Relaxed structures from a DFT study of Hf on Zn's site in Zn4SeS3 (P-43m)

They can include metastable forms and reference structures, such as a clean host or a free molecule. Learned potentials proposed many of the starting structures, and made any amorphous part.

A periodic cell (HfS18Se6Zn23, charge +2), relaxed in DD-RSH-CAM:
48
Lattice="-5.4591 -5.4591 5.4591 -5.4591 5.4591 5.4591 -5.4591 0 -10.9182" pbc="T T T"
Zn -6.928 1.351 -6.788
S -8.139 -2.673 -5.491
Se -5.435 0.025 -5.462
Se -10.905 0.016 -5.447
S -8.193 2.748 -5.443
Zn -9.51 1.4 -4.051
Hf -9.489 -4.034 -4.04
Zn -6.772 -1.318 -3.979
S -10.946 -2.68 -2.685
S -8.18 0.022 -2.719
S -2.719 -0.002 -2.715
S -10.901 2.749 -2.735
S -5.439 2.722 -2.707
Zn -12.243 1.351 -1.466
Zn -4.05 -1.379 -1.378
Zn -6.836 1.407 -1.374
Zn -6.766 -3.986 -1.309
Zn -9.441 -1.323 -1.314
Zn -9.547 3.988 -1.312
S -8.183 -2.728 0.024
Se -10.91 0.027 0.024
Se -5.456 -0.002 0.008
S -8.162 2.727 0.022
Zn -9.498 -4.056 1.431
Zn -12.226 -1.469 1.366
Zn -6.853 -1.374 1.41
Zn -9.479 1.407 1.428
Zn -4.092 1.414 1.391
Zn -6.851 4.074 1.416
Zn -1.459 -1.446 1.45
S -5.453 -2.732 2.722
S -8.173 0.004 2.746
S -2.729 0.022 2.719
S -10.895 2.736 2.737
S -5.462 2.738 2.743
S -13.598 -0.029 2.777
Zn -6.918 -3.987 4.005
Zn -4.128 -1.329 3.989
Zn -9.507 -1.382 4.056
Zn -6.856 1.406 4.065
Se -5.486 5.442 5.435
S -8.197 -2.73 5.469
Se -10.905 -0.016 5.47
S -8.178 2.736 5.459
Zn -6.929 -1.327 6.791
Zn -9.524 1.413 6.834
S -8.198 0.021 8.193
Zn -9.472 -1.447 9.462

A periodic cell (HfS18Se6Zn23, charge +1, net moment 1 μB), relaxed in DD-RSH-CAM with forces of up to 0.16 eV/Å left:
48
Lattice="-5.4591 -5.4591 5.4591 -5.4591 5.4591 5.4591 -5.4591 0 -10.9182" pbc="T T T"
Zn -6.892 1.391 -6.825
S -8.127 -2.619 -5.498
Se -10.91 0.012 -5.451
Se -5.415 0.042 -5.481
S -8.193 2.739 -5.451
Zn -9.514 1.4 -4.054
Hf -9.461 -4.032 -3.998
Zn -6.785 -1.314 -4.035
S -5.456 -2.711 -2.724
S -10.97 -2.615 -2.677
S -8.178 0.02 -2.721
S -2.711 -0.001 -2.713
S -10.909 2.739 -2.731
S -5.42 2.704 -2.71
Zn -4.054 -1.384 -1.385
Zn -12.285 1.392 -1.429
Zn -6.838 1.402 -1.379
Zn -6.799 -4.021 -1.346
Zn -9.488 -1.322 -1.335
Zn -9.53 3.988 -1.328
S -8.179 -2.716 0
Se -10.932 0.037 0.033
Se -5.451 0 0.01
S -8.166 2.709 0.034
Zn -9.477 -4.057 1.413
Zn -12.236 -1.477 1.38
Zn -6.853 -1.38 1.407
Zn -9.506 1.406 1.434
Zn -4.067 1.413 1.388
Zn -6.848 4.068 1.412
S -5.46 -2.722 2.735
S -8.181 0.004 2.742
S -2.715 0.028 2.713
S -5.46 2.723 2.729
S -13.56 -0.108 2.8
Zn -6.877 -4.024 4.046
Zn -4.088 -1.337 4.006
Zn -4.047 4.031 4.026
Zn -9.509 -1.387 4.062
Zn -6.855 1.403 4.065
Se -5.491 5.404 5.445
S -8.184 -2.722 5.465
Se -10.908 -0.01 5.469
S -8.199 2.719 5.456
Zn -6.92 -1.326 6.831
Zn -9.537 1.412 6.854
Zn -6.904 4.021 6.877
S -8.213 0.034 8.209

A periodic cell (HfS18Se6Zn23), relaxed in DD-RSH-CAM with forces of up to 0.11 eV/Å left:
48
Lattice="-5.4591 -5.4591 5.4591 -5.4591 5.4591 5.4591 -5.4591 0 -10.9182" pbc="T T T"
Zn -6.878 -1.346 -9.494
Zn -6.957 1.314 -6.771
S -8.082 -2.747 -5.65
S -8.212 2.78 -5.48
Se -10.895 -5.343 -5.37
Se -5.534 -0.053 -5.376
Se -10.906 0.009 -5.41
Zn -9.51 1.479 -4.052
Zn -4.095 1.36 -4.015
Hf -9.228 -3.823 -3.823
Zn -6.996 -1.487 -3.845
S -11.154 -2.775 -2.73
S -2.729 0.011 -2.679
S -8.141 0.221 -2.703
S -10.928 2.777 -2.742
Zn -8.995 -1.824 -1.863
Zn -12.153 1.241 -1.485
Zn -6.928 -3.904 -1.418
Zn -4.044 -1.394 -1.367
Zn -6.824 1.52 -1.338
Zn -9.586 4.007 -1.291
Se -10.734 -0.136 -0.156
Se -5.475 0.012 0.014
S -8.18 2.772 0.073
S -8.182 -2.734 0.167
Zn -12.15 -1.447 1.255
Zn -9.531 1.328 1.346
Zn -4.109 1.442 1.412
Zn -6.852 4.122 1.432
Zn -6.863 -1.355 1.463
S -10.879 -2.694 2.75
S -2.795 0.011 2.726
S -10.82 2.706 2.734
S -5.48 -2.736 2.755
S -13.56 -0.169 2.758
S -8.168 0.052 2.776
S -5.466 2.784 2.771
Zn -4.131 -1.364 4.02
Zn -6.897 -4.028 4.088
Zn -9.539 -1.32 4.062
Zn -6.846 1.437 4.099
S -8.259 -2.707 5.444
Se -10.971 0.061 5.438
S -8.171 2.758 5.501
Zn -6.965 -1.366 6.811
Zn -9.557 1.428 6.84
S -8.232 0.025 8.168
Zn -9.546 -1.326 9.546

A periodic cell (HfS18Se6Zn23, charge -1, net moment 1 μB), relaxed in DD-RSH-CAM:
48
Lattice="-5.4591 -5.4591 5.4591 -5.4591 5.4591 5.4591 -5.4591 0 -10.9182" pbc="T T T"
Zn -6.925 1.341 -6.853
Zn -9.493 -1.43 -6.825
S -8.058 -2.718 -5.494
Se -10.913 0.006 -5.462
Se -5.361 0.047 -5.526
S -8.232 2.697 -5.508
Se -10.908 -5.43 -5.401
Zn -6.763 -1.359 -4.063
Zn -9.519 1.406 -4.037
Zn -12.319 4.05 -4.045
Hf -9.346 -3.957 -3.725
S -11.198 -2.652 -2.763
S -8.11 0.075 -2.777
S -2.697 -0.047 -2.68
S -10.945 2.701 -2.719
S -5.425 2.692 -2.724
Zn -9.035 -1.892 -1.779
Zn -7.243 -3.723 -1.686
Zn -4.047 -1.435 -1.376
Zn -12.252 1.268 -1.394
Zn -6.842 1.417 -1.381
Zn -9.499 3.939 -1.371
Se -10.725 -0.174 -0.211
Se -5.456 -0.019 0.019
S -8.169 2.683 0.052
S -8.109 -2.658 0.303
Zn -12.126 -1.527 1.19
Zn -9.564 1.286 1.335
Zn -6.828 4.12 1.337
Zn -4.08 1.407 1.397
Zn -9.45 -4.082 1.463
Zn -6.801 -1.32 1.577
S -13.498 -0.338 2.681
S -2.768 -0.031 2.72
S -10.818 2.732 2.677
S -5.47 2.761 2.71
S -5.433 -2.75 2.813
S -8.203 0.059 2.807
Zn -6.885 -4.059 4.091
Zn -9.631 -1.312 4.068
Zn -6.854 1.453 4.079
Se -11.101 0.149 5.311
S -8.288 -2.71 5.406
S -8.196 2.717 5.509
Zn -7.019 -1.316 6.76
Zn -9.646 1.378 6.796
S -8.277 0.044 8.164
Zn -9.546 -1.377 9.514

A periodic cell (HfS18Se6Zn23, charge -2), relaxed in DD-RSH-CAM:
48
Lattice="-5.4591 -5.4591 5.4591 -5.4591 5.4591 5.4591 -5.4591 0 -10.9182" pbc="T T T"
Se -5.432 0.006 -10.844
Zn -6.845 1.377 -6.895
S -8.243 2.658 -5.557
S -8.049 -2.437 -5.518
Se -5.338 0.092 -5.498
Zn -6.704 -1.261 -4.013
Zn -9.535 1.468 -3.983
Zn -12.263 4.005 -3.968
Hf -8.997 -4.143 -3.931
S -11.029 -2.847 -2.967
S -8.091 0.1 -2.768
S -2.695 0.009 -2.682
S -11.046 2.584 -2.64
Zn -9.06 -1.907 -1.858
Zn -7.171 -3.698 -1.681
Zn -4.015 -1.431 -1.401
Zn -6.803 1.494 -1.43
Zn -9.674 3.802 -1.294
Zn -12.77 0.821 -0.743
Se -10.559 -0.264 -0.305
Se -5.449 -0.011 -0.025
S -8.154 2.677 0.066
S -8.072 -2.699 0.258
Zn -12.492 -1.089 0.97
Zn -9.511 1.207 1.284
Zn -6.851 4.162 1.32
Zn -4.072 1.418 1.36
Zn -9.488 -3.988 1.503
Zn -6.785 -1.339 1.532
S -10.974 -2.649 2.638
S -10.759 2.718 2.624
S -2.741 0.018 2.677
S -5.514 2.741 2.664
S -5.405 -2.729 2.822
S -8.174 0.018 2.804
S -13.556 -0.396 2.962
Zn -9.66 -1.35 4.024
Zn -4.127 4.037 4.041
Zn -6.86 -4.043 4.123
Zn -4.078 -1.283 4.068
Zn -6.881 1.458 4.073
Se -11.028 0.161 5.34
S -8.275 -2.687 5.396
Se -5.488 0.059 5.484
S -8.184 2.748 5.514
Zn -6.948 -1.362 6.804
Zn -9.578 1.377 6.836
S -8.27 -0.032 8.167

A periodic cell (HfS18Se6Zn23, charge -3, net moment 1 μB), relaxed in DD-RSH-CAM with forces of up to 0.13 eV/Å left:
48
Lattice="-5.4591 -5.4591 5.4591 -5.4591 5.4591 5.4591 -5.4591 0 -10.9182" pbc="T T T"
Zn -6.853 1.391 -6.864
S -8.119 -2.429 -5.554
Se -5.394 0.061 -5.452
S -8.258 2.672 -5.531
Se -10.883 5.447 -5.393
Zn -6.777 -1.358 -3.992
Zn -9.542 1.478 -3.964
Zn -12.251 4.013 -3.964
Hf -9.003 -4.144 -3.901
S -11.057 -2.809 -2.906
S -8.095 0.111 -2.764
S -2.664 0.022 -2.695
S -11.086 2.559 -2.62
Zn -7.18 -3.64 -1.866
Zn -9.092 -1.888 -1.801
Zn -6.8 1.512 -1.453
Zn -3.969 -1.402 -1.398
Zn -9.716 3.788 -1.27
Zn -12.763 0.859 -0.707
Se -10.534 -0.302 -0.273
Se -5.448 -0.011 -0.042
S -8.15 2.657 0.07
S -8.009 -2.779 0.241
Zn -12.587 -0.968 0.98
Zn -9.5 1.185 1.29
Zn -4.064 1.417 1.337
Zn -6.84 4.159 1.294
Zn -9.487 -3.996 1.48
Zn -6.788 -1.365 1.502
S -10.946 -2.647 2.636
S -5.501 2.737 2.647
S -10.67 2.75 2.624
S -2.736 0.041 2.668
S -5.391 -2.727 2.803
S -8.146 -0.003 2.799
S -13.615 -0.439 3.031
Zn -9.636 -1.367 4.028
Zn -4.09 -1.253 4.042
Zn -4.122 4.037 4.037
Zn -6.822 -4.05 4.119
Zn -6.876 1.466 4.062
Se -11.002 0.143 5.32
S -8.243 -2.695 5.394
Se -5.498 0.076 5.485
S -8.172 2.748 5.517
Zn -6.94 -1.359 6.823
Zn -9.572 1.356 6.824
S -8.267 -0.026 8.172

A periodic cell (HfS18Se6Zn23, charge -4), relaxed in DD-RSH-CAM:
48
Lattice="-5.4591 -5.4591 5.4591 -5.4591 5.4591 5.4591 -5.4591 0 -10.9182" pbc="T T T"
Zn -6.736 -1.321 -9.45
Zn -6.901 1.208 -6.769
S -8.075 -2.79 -5.801
S -8.234 2.676 -5.542
Se -10.855 -0.031 -5.403
Se -10.781 -5.321 -5.335
Se -5.573 -0.15 -5.286
Zn -9.433 1.436 -3.979
Hf -9.145 -3.681 -3.681
Zn -7.259 -1.753 -3.626
S -11.405 -2.862 -2.825
S -2.637 0.069 -2.665
S -10.944 2.666 -2.714
S -8.042 0.342 -2.577
Zn -7.278 -3.662 -1.777
Zn -9.218 -1.786 -1.797
Zn -12.269 1.179 -1.495
Zn -14.996 -1.336 -1.355
Zn -3.886 -1.338 -1.31
Zn -6.745 1.656 -1.313
Zn -9.613 3.994 -1.285
Se -10.766 -0.157 -0.151
Se -5.421 0.052 0.034
S -8.161 2.783 0.132
S -8.121 -2.637 0.306
Zn -12.251 -1.471 1.246
Zn -9.509 -4.108 1.356
Zn -9.574 1.365 1.376
Zn -4.025 1.46 1.408
Zn -6.807 4.182 1.393
Zn -6.827 -1.296 1.534
S -10.819 -2.669 2.681
S -5.453 -2.732 2.73
S -13.688 -0.437 2.679
S -2.799 -0.044 2.695
S -5.45 2.784 2.747
S -8.136 0.122 2.815
S -10.586 2.797 2.839
Zn -4.06 -1.453 4.032
Zn -9.604 -1.235 4.017
Zn -6.785 -4.033 4.13
Zn -6.788 1.451 4.153
S -8.308 -2.697 5.313
Se -11.089 0.162 5.303
S -8.079 2.775 5.583
Zn -7.005 -1.416 6.742
Zn -9.613 1.408 6.758
S -8.303 -0.03 8.066

A periodic cell (HfS18Se6Zn23, net moment 2 μB), relaxed in DD-RSH-CAM:
48
Lattice="-5.4591 -5.4591 5.4591 -5.4591 5.4591 5.4591 -5.4591 0 -10.9182" pbc="T T T"
Zn -6.901 1.404 -6.838
S -8.112 -2.63 -5.55
Se -5.43 0.025 -5.492
S -8.208 2.731 -5.442
Zn -6.819 -1.351 -4.073
Zn -9.522 1.386 -4.061
Hf -9.48 -4.019 -4.017
S -10.902 2.734 -2.751
S -5.472 -2.72 -2.726
S -8.187 -0.002 -2.731
S -2.734 -0.017 -2.747
S -5.429 2.695 -2.725
S -11.007 -2.626 -2.647
Zn -6.822 -4.065 -1.364
Zn -4.06 -1.402 -1.403
Zn -9.527 -1.349 -1.356
Zn -12.289 1.407 -1.435
Zn -6.855 1.389 -1.4
Zn -9.508 4.005 -1.366
S -8.182 -2.72 -0.011
Se -10.94 0.028 0.033
Se -5.456 -0.009 -0.006
S -8.18 2.691 0.026
Zn -9.494 -4.064 1.382
Zn -12.28 -1.452 1.406
Zn -6.864 -1.391 1.395
Zn -9.527 1.398 1.433
Zn -4.056 1.403 1.367
Zn -6.854 4.043 1.401
S -5.474 -2.721 2.725
S -8.19 -0.007 2.736
S -2.718 0.021 2.692
S -5.458 2.699 2.714
S -13.557 -0.096 2.818
Zn -6.877 -4.066 4.035
Zn -4.064 -1.357 4.003
Zn -4.068 4.03 4.037
Zn -9.518 -1.404 4.058
Zn -6.857 1.39 4.063
S -8.181 -2.726 5.446
Se -5.503 5.411 5.407
Se -10.901 -0.018 5.483
Se -5.458 -0.008 5.456
S -8.207 2.709 5.451
Zn -6.877 4.033 6.843
Zn -6.907 -1.357 6.854
Zn -9.534 1.407 6.872
S -8.213 0.021 8.205

A periodic cell (HfS18Se6Zn23, charge -2, net moment 2 μB), relaxed in DD-RSH-CAM with forces of up to 0.15 eV/Å left:
48
Lattice="-5.4591 -5.4591 5.4591 -5.4591 5.4591 5.4591 -5.4591 0 -10.9182" pbc="T T T"
Zn -6.813 -1.36 -9.497
Zn -6.886 1.28 -6.756
S -8.075 -2.703 -5.727
S -8.215 2.731 -5.494
Se -10.857 -5.378 -5.402
Se -10.889 -0.019 -5.441
Se -5.579 -0.14 -5.316
Zn -4.096 1.305 -4.064
Zn -9.501 1.448 -4.047
Hf -9.257 -3.806 -3.81
Zn -7.214 -1.77 -3.686
S -11.198 -2.693 -2.66
S -2.678 0.009 -2.692
S -8.14 0.212 -2.686
S -10.928 2.724 -2.733
Zn -7.24 -3.699 -1.777
Zn -9.162 -1.77 -1.774
Zn -12.224 1.255 -1.458
Zn -3.977 -1.381 -1.356
Zn -6.815 1.52 -1.36
Zn -9.589 4.008 -1.28
Se -10.776 -0.137 -0.127
Se -5.455 0.009 0.007
S -8.164 2.736 0.085
S -8.192 -2.73 0.201
Zn -12.216 -1.449 1.306
Zn -9.536 1.322 1.358
Zn -4.072 1.44 1.385
Zn -6.806 4.147 1.361
Zn -6.863 -1.364 1.452
S -10.852 -2.725 2.726
S -5.462 -2.73 2.716
S -2.754 0.021 2.686
S -5.458 2.768 2.731
S -13.586 -0.29 2.789
S -8.157 0.037 2.78
S -10.702 2.732 2.762
Zn -4.068 -1.388 3.985
Zn -6.84 -4.04 4.078
Zn -9.592 -1.296 4.069
Zn -6.827 1.426 4.089
Se -11.056 0.142 5.325
S -8.25 -2.704 5.396
S -8.134 2.744 5.515
Zn -6.961 -1.384 6.808
Zn -9.598 1.386 6.774
S -8.258 0.017 8.127
Zn -9.527 -1.361 9.526

A periodic cell (HfS18Se6Zn23, charge -2, net moment 2 μB), relaxed in HSE06:
48
Lattice="-5.4591 -5.4591 5.4591 -5.4591 5.4591 5.4591 -5.4591 0 -10.9182" pbc="T T T"
Zn -6.813 -1.36 -9.499
Zn -6.892 1.286 -6.764
S -8.087 -2.701 -5.738
S -8.216 2.729 -5.493
Se -10.851 -5.375 -5.395
Se -10.893 -0.02 -5.442
Se -5.561 -0.116 -5.336
Zn -4.089 1.321 -4.063
Zn -9.499 1.445 -4.046
Hf -9.248 -3.796 -3.799
Zn -7.229 -1.785 -3.679
S -11.208 -2.692 -2.666
S -2.678 0.013 -2.694
S -8.14 0.211 -2.687
S -10.928 2.72 -2.738
Zn -7.25 -3.695 -1.787
Zn -9.154 -1.785 -1.788
Zn -12.23 1.266 -1.458
Zn -14.986 -1.358 -1.389
Zn -3.973 -1.381 -1.36
Zn -6.819 1.518 -1.364
Zn -9.591 4.006 -1.288
Se -10.795 -0.116 -0.109
Se -5.454 0.007 0.006
S -8.166 2.738 0.077
S -8.183 -2.723 0.2
Zn -12.223 -1.45 1.307
Zn -9.535 1.336 1.365
Zn -4.073 1.434 1.386
Zn -6.81 4.14 1.366
Zn -6.861 -1.367 1.456
S -10.858 -2.723 2.727
S -5.461 -2.731 2.718
S -2.756 0.015 2.688
S -5.457 2.764 2.736
S -13.591 -0.295 2.786
S -8.16 0.033 2.776
S -10.704 2.738 2.768
Zn -4.075 -1.387 3.982
Zn -6.836 -4.043 4.079
Zn -9.584 -1.307 4.07
Zn -6.831 1.421 4.088
Se -11.033 0.124 5.346
S -8.244 -2.713 5.401
S -8.134 2.744 5.512
Zn -6.963 -1.384 6.806
Zn -9.587 1.386 6.785
S -8.249 0.013 8.133
